Calculated properties

PET-OMAD-S (machine-learned potential) run on HfZrNbN2 [R3m, no. 160] finished: bulk modulus B_0 = 212 GPa
BEEF-vdW run on Co4Si [I4/m, no. 87], -1% uniaxial strain along [001] finished: magnetic moment = 0.96 μB/atom
DFT (LDA) run on Cs4H4TeS3 [Cm, no. 8] (remark: doubtful: it includes the strain energy of another functional's geometry) finished: formation enthalpy = -0.72 eV/atom
DFT-PBEsol run on ordered VSe1.5Te0.5 [P-6m2, no. 187], on the lattice of Mo2Se3Te finished: magnetic moment = 0.32 μB/atom
DFT-HSE06 run on ordered MgGe0.5Sn0.5 [I4/mmm, no. 139] finished: electronic DOS in a window of about ±0.2 eV centered on the Fermi energy = 0.330 states/eV per atom, average band velocity magnitude at E_F = 12.58 10⁵ m/s, Hill-averaged shear modulus G_H = 10.11 GPa, Young's modulus (Voigt–Reuss–Hill average) = 28.55 GPa, C11 = 63.40 GPa, C12 = 59.12 GPa
DFT-PBEsol run on RuCoNiAl3 [P4mm, no. 99], +1% biaxial strain in the (001) plane finished: resistivity ρ at 300 K = 10.2 μΩ-cm
DFT (LDA) run on ordered PtS1.75Te0.25 [R3m, no. 160] (remark: doubtful) finished: hole effective mass (harmonic mean over directions) = 1.168 mₑ
DFT-PBEsol run on Ga2SiS [I-42d], -1% uniaxial strain along [100] finished: calculated E_gap = 1.31 eV